First-principles data

| crystal | case | functional | remark | result |
|---|---|---|---|---|
| OH-terminated amorphous SiO2 (4.1 OH nm⁻²) | reaction Ru(tmm)(CO)3 → Ru(tmm)(CO)2* + CO (Ru(tmm)(CO)3 = tricarbonyl(trimethylenemethane)ruthenium), cell footprint 1.45 nm² | r2SCAN+rVV10 | this method missed its lab check on barriers; one patch of a glass that a learned potential made; the adsorbed and transition states count from slightly different forms of the surface; the saddle may be that of another motion; the slab has a lower form | activation barrier (from the adsorbed state) 1.89 eV |
| otherwise hydrogen-terminated Si(001) 2x1 surface | reaction GeH4(g) → GeH3* + H* (dissociative adsorption) at the two atoms of one dimer (bare Si and bare Si), cell cross-section 2.36 nm² parallel to the surface | HSE06-D3(BJ)//r2SCAN+rVV10 | r2SCAN+rVV10 missed its lab check on barriers | activation barrier (from the adsorbed state) 0.30 eV; transition-state energy (relative to the separated reactants) -0.14 eV; reverse barrier 2.45 eV; overall barrier (largest rise from any state to a later one) 0.30 eV |
| non-crystalline Si3N4 with areal densities of 4.3 fluorine atoms/nm² and 4.3 NH groups/nm² | etch step (*N)2SiF2 + HF(g) + NH3(g) → (*N)SiF3 + *NH + NH3(g) (HF breaking the Si-N back bond, with NH3 as the proton's relay; once the site has reacted with 1 HF), cleavage of the 1.72 Å bond of the Si initially coordinated by F at 1.58 and 1.58 Å and N at 1.72 and 1.74 Å, cell area 1.16 nm² | rev-vdW-DF2//r2SCAN+rVV10 | r2SCAN+rVV10 missed its lab check on barriers; a higher saddle may lie on the way; a lower adsorbed state, with the proton already passed, may exist; its edge-sharing tetrahedra may be unusually reactive; one patch of a glass that a learned potential made; one site of one small amorphous model; the surface is metastable, as it has a lower form | activation barrier (from the adsorbed state) 0.82 eV |
| Cl-terminated Si0.5Ge0.5(100)-(2×1) with one Cl per dimer atom | etch step (*Ge)(*Si)(*SiCl)GeCl + HCl(g) → (*Si)(*SiCl)GeCl2 + *GeH (HCl breaking the Ge-Ge back bond), at the Ge that starts bonded to Cl at 2.16, Si at 2.40, Si at 2.47 and Ge at 2.44 Å, whose 2.44 Å bond breaks, 1.22 nm² cell | r2SCAN+rVV10 | this method missed its lab check on barriers; a lower path may exist; one random arrangement of the alloy | activation barrier (from the adsorbed state) 1.88 eV; transition-state energy (relative to the separated reactants) 1.70 eV; reverse barrier 1.16 eV; overall barrier (largest rise from any state to a later one) 1.88 eV |